DFT results

Crystal	Symmetry	Case	expt.	Theory	Remark	Formation energy per atom [eV per atom]
Zr$_2$SSe$_3$	-	two-dimensional crystal	-	LDA	-	-1.23
AuO$_2$	Fmmm	initial structure: Fmmm, form 1	-	MACE-MPA-0 (machine-learned potential)	doubtful: it includes the strain energy of another functional's geometry	0.16
NiCu$_2$KF$_7$	C2/c	-	-	PBE+U	-	-2.14
CuAu$_2$Zr$_6$	C2/m	-	-	SevenNet-0 (machine-learned potential)	-	-0.31
FeB	Cmcm	-	FeB (Pnma): formation enthalpy = -71.13 kJ/mol, or -0.3686 eV/atom (298 K)	PET-OMat-S (machine-learned potential)	-	-0.38
Nb$_2$TeC	Imm2	-	-	r2SCAN	doubtful: it includes the strain energy of another functional's geometry	-0.07
ScCs$_3$I$_6$	Fm$\bar{3}$m	-	-	SCAN	doubtful: it includes the strain energy of another functional's geometry	-1.75
CuBSi	P63/mmc	-	-	MACE-MPA-0 (machine-learned potential)	-	0.37
TiZr$_2$HfO$_8$	P$\bar{4}$m2	-	-	PBE	doubtful: it includes the strain energy of another functional's geometry	-3.28
Ag$_2$SiO$_3$	Cmcm	-	-	PBE	doubtful: it includes the strain energy of another functional's geometry	-1.36
Al$_2$GaBN$_4$	Cm	-	-	MACE-MPA-0 (machine-learned potential)	-	-0.81
CdGe$_2$Cl$_6$	P$\bar{3}$m1	-	-	LDA	-	-1.04
In$_2$Al$_3$As$_3$Sb$_2$	Cm	-	-	r2SCAN	doubtful: it includes the strain energy of another functional's geometry	-0.39
Mg2ZnSi2	P2/c	-	-	PET-OMAD-S (machine-learned potential)	-	0.05
NiSi	F$\bar{4}$3m	-	NiSi (Pnma): formation enthalpy = -20.5 kcal/mol (298 K)	PET-OMat-S (machine-learned potential)	-	0.24
Hg4ZnS2Se3	Imm2	-	-	AM05	-	-0.36
TiTaNbRu3	Pmm2	-	-	PBE	doubtful: it includes the strain energy of another functional's geometry	-0.39
CsSnI2Br perovskite	P4/mmm	-	-	PET-MAD-S 1.6 (machine-learned potential)	-	-1.29
Ti$_2$AlAuO$_6$	Pmm2	-	-	MACE-MPA-0 (machine-learned potential)	-	-2.39
Sn$_4$CuAs$_3$	P$\bar{6}$m2	-	-	PBEsol	-	0.13
hexagonal Ni2In	P63/mmc	-	-	PW91	doubtful: it includes the strain energy of another functional's geometry	0.07
NbYO$_4$	P$\bar{4}$m2	-	-	SevenNet-l3i5 (machine-learned potential)	-	-2.85
KAg3Mn4F12	Amm2	-	-	PBE+U	-	-2.45
B5AlN4P2	Cm	-	-	LAK	doubtful: it includes the strain energy of another functional's geometry	-0.54
Hf$_3$Si$_3$N$_8$	P$\bar{6}$	-	-	MACE-MPA-0 (machine-learned potential)	-	-1.23
HfAl$_2$SrO$_6$	R32	-	-	PBE	-	-3.00
B$_5$P$_3$As$_2$	R3m	-	-	PBEsol	-	-0.25
WZrO$_5$	I4mm	-	-	PBEsol	-	-2.57
LaB$_6$	Pm$\bar{3}$m	-	formation enthalpy = -400.4 kJ/mol, or -0.5928 eV/atom (298 K, solution calorimetry in Pt)	rSCAN	-	-0.62
Sn$_2$Cs$_2$Cl$_3$I$_3$	P$\bar{4}$m2	-	-	PBE	doubtful: it includes the strain energy of another functional's geometry	-1.24
MgGe2HfO5	P3m1	-	-	MACE-MPA-0 (machine-learned potential)	doubtful: it includes the strain energy of another functional's geometry	-2.11
AuAsF$_4$	Cmmm	-	-	PBEsol	-	-1.24